Calculated properties

| compound | space group | case | theory | remark | result |
|---|---|---|---|---|---|
| GeS | - | sheet, -2% biaxial strain in its plane | MACE-MPA-0 (machine-learned potential) | - | energy relative to the unstrained cell 5.482 meV/atom; mean in-plane stress, positive in tension -1.169 N/m |
| Al2AsSb | R3m | -2% biaxial strain in the (11-20) plane | CHGNet 0.3.0 (machine-learned potential) | - | energy relative to the unstrained cell 2.869 meV/atom; mean in-plane stress, positive in tension -0.902 GPa |
| Pb2SeTe | Pm, no. 6 | (010) biaxial strain, ε = +1.5% | GFN1-xTB (tight binding) | - | energy relative to the unstrained cell 3.969 meV/atom; mean in-plane stress, positive in tension 1.357 GPa |
| Zn2SSe | P3m1, no. 156 | (0001) biaxial strain, ε = -1% | Stillinger-Weber (force field) | - | energy relative to the unstrained cell 1.838 meV/atom; mean in-plane stress, positive in tension -1.402 GPa |
| sodium octafluoroprotactinate | I4/mmm, no. 139 | uniaxial strain ε = +1.2% along [001] | r²SCAN+rVV10 | - | energy relative to the unstrained cell 0.555 meV/atom; uniaxial stress, positive in tension 1.153 GPa |
| zinc blende cadmium monoxide | - | under biaxial strain of +1.5% in the (001) plane, other dimensions fixed | LDA | - | energy relative to the unstrained cell 5.017 meV/atom; mean in-plane stress, positive in tension 3.264 GPa |
| rock salt indium mononitride | Fm-3m, no. 225 | strained +1.5% in shear between [110] and [001] | WC | doubtful: it includes the strain energy of another functional's geometry | energy relative to the unstrained cell 1.071 meV/atom |
| Sr3MgPtO6 | R-3c | -2.4% uniaxial strain along [1-100] | PET-OMat-S (machine-learned potential) | - | energy relative to the unstrained cell 3.861 meV/atom; uniaxial stress, positive in tension -3.751 GPa |
| Sn2In4Au3 | P-3m1, no. 164 | +2.25% [0001] uniaxial strain, lateral dimensions fixed | PET-OMat-S (machine-learned potential) | - | energy relative to the unstrained cell 2.200 meV/atom; uniaxial stress, positive in tension 1.256 GPa |
| ZrTi3Si3Ge | Pm | -1.5% biaxial strain in the (001) plane | PET-OMat-S (machine-learned potential) | - | energy relative to the unstrained cell 5.679 meV/atom; mean in-plane stress, positive in tension -3.834 GPa |
| hexagonal germanium(IV) oxide | - | (0001) biaxial strain, ε = +3% | SevenNet-0 (machine-learned potential) | - | energy relative to the unstrained cell 4.631 meV/atom; mean in-plane stress, positive in tension 1.658 GPa |
| Fe3CrCo2O8 | R-3m, no. 166 | (0001) biaxial strain, ε = +1.5% | MACE-MPA-0 (machine-learned potential) | - | energy relative to the unstrained cell 4.574 meV/atom; mean in-plane stress, positive in tension 4.399 GPa |
| Mo4Se7Te | Pm, no. 6 | under biaxial strain of +4.5% in the (001) plane, other dimensions fixed | SevenNet-0+D3(BJ) (machine-learned potential) | - | energy relative to the unstrained cell 51.57 meV/atom; mean in-plane stress, positive in tension 8.055 GPa |
| SnSiO4 | P2, no. 3 | under biaxial strain of +2% in the (001) plane, other dimensions fixed | SevenNet-0 (machine-learned potential) | - | energy relative to the unstrained cell 1.925 meV/atom; mean in-plane stress, positive in tension 0.927 GPa |
| hafnium zirconate | P21/m, no. 11 | +1% [100] uniaxial strain, lateral dimensions fixed | PBEsol | - | energy relative to the unstrained cell 0.882 meV/atom; uniaxial stress, positive in tension 3.085 GPa |
| Zn2NiMnTe4 | Pmm2, no. 25 | (001) biaxial strain, ε = +2% | PET-OMat-S (machine-learned potential) | - | energy relative to the unstrained cell 2.484 meV/atom; mean in-plane stress, positive in tension 0.719 GPa |
| V2GaAlSe8 | C2, no. 5 | (001) biaxial strain, ε = -1.5% | PBE | doubtful: it includes the strain energy of another functional's geometry | energy relative to the unstrained cell 9.470 meV/atom |
| Ge3Si3N8 | Pm, no. 6 | (100) biaxial strain, ε = +2.4% | PBE | doubtful | energy relative to the unstrained cell 14.12 meV/atom |
| cubic LaAlO3 | Pm-3m | +3% uniaxial strain along [111] | PBEsol | - | energy relative to the unstrained cell 10.59 meV/atom; uniaxial stress, positive in tension 10.62 GPa |
| W3Ta3PtAg | Pmmm | -2.25% biaxial strain in the (001) plane | EAM (force field) | doubtful: it relaxed to a cell whose proportions differ from the given one's by over 8% | energy relative to the unstrained cell 20.77 meV/atom; mean in-plane stress, positive in tension -8.986 GPa |
| ZrMoN2 | P-6m2 | +0.5% biaxial strain in the (0001) plane | PET-OMAD-S (machine-learned potential) | - | energy relative to the unstrained cell 0.673 meV/atom; mean in-plane stress, positive in tension 2.002 GPa |
| ZrSi2O6 | C222, no. 21 | (010) biaxial strain, ε = +3% | PET-MAD-S 1.6 (machine-learned potential) | - | energy relative to the unstrained cell 12.61 meV/atom; mean in-plane stress, positive in tension 4.043 GPa |
| Zn2CdMgO4 | P3m1, no. 156 | (11-20) biaxial strain, ε = +1% | MACE-MPA-0 (machine-learned potential) | - | energy relative to the unstrained cell 1.348 meV/atom; mean in-plane stress, positive in tension 1.627 GPa |
| In2NP | P3m1 | +3% shear strain between [1-100] and [0001] | PBE | - | energy relative to the unstrained cell 1.607 meV/atom; shear stress 0.819 GPa |